Q: What does HSE06 with spin–orbit coupling give for electrons in fluorite-type SrCl2 (space group Fm-3m)?
A: The highest power factor over relaxation time (with a coefficient of at least 100 microvolt per K, 300 K) is 8.4 ×10¹⁰ W/(m K² s).

Task: estimate the HSE06 with spin–orbit coupling result for electron transport in Ag₂GeTe₃ (space group Cc).
Answer: Seebeck coefficient at 300 K (doping 1e+18 per cm³) -174 μV/K, Seebeck coefficient at 300 K (doping 1e+19 per cm³) -65 μV/K and Seebeck coefficient at 300 K (doping 1e+20 per cm³) -70 μV/K

Task: estimate the r2SCAN+rVV10 result for Bi2OS2 (space group C2/m).
Answer: energy of formation -0.7 eV per atom

Task: estimate the r2SCAN+rVV10 result for Ge(BF₄)₂ (space group C2).
Answer: mean phonon frequency (Ge) 133 cm-1, mean phonon frequency (B) 883 cm-1 and mean phonon frequency (F) 355 cm-1